We ran rev-vdW-DF2 on an ordered monolayer of the amine C8H19N (R-NH2 → RNH2*, R = octyl) on bare rutile GeO2(110) (2.8 molecules per nm², 1 per cell) (remark: this kind of calculation missed its lab check; sensitive to the slab's thickness; such tilts were far too large) and found that its cant angle of the chains from the surface normal is 59 deg. When an ordered monolayer of the carboxylic acid C19H38O2 (R-COOH → RCOO* + ½ H2, R = octadecyl) on pristine (0001) facet of Co (3.81 molecules per nm², 1 per cell) is calculated with rev-vdW-DF2 (remark: this kind of calculation missed its lab check; such tilts were far too large), the cant angle of the chains from the surface normal is 47 deg.